When CaScAu2Si2 (P-6m2) is calculated with r2SCAN, the ε″ (interband, 0.5 eV) is 24, the ε″ (interband, 0.75 eV) is 26, the ε″ (interband, 1 eV) is 20, the ε″ (interband, 1.25 eV) is 16, the ε″ (interband, 1.5 eV) is 14 and the ε″ (interband, 2 eV) is 13.

When La2Ni3As (Fmmm) is calculated with r2SCAN, the ε″ (interband, 3 eV) is 11 and the ε″ (interband, 5 eV) is 7.1.

We ran r2SCAN on ScPtCu2 (I4/mmm) and found that its ε″ (interband, 0.5 eV) is 23, its ε″ (interband, 0.75 eV) is 8.8, its ε″ (interband, 1 eV) is 8.6, its ε″ (interband, 1.25 eV) is 6.0, its ε″ (interband, 1.5 eV) is 7.8 and its ε″ (interband, 2 eV) is 16.

When Heusler LuPd2In (Fm-3m) is calculated with r2SCAN, the ε″ (interband, 0.5 eV) is 51, the ε″ (interband, 0.75 eV) is 23, the ε″ (interband, 1 eV) is 23, the ε″ (interband, 1.25 eV) is 27, the ε″ (interband, 1.5 eV) is 14 and the ε″ (interband, 2 eV) is 5.1.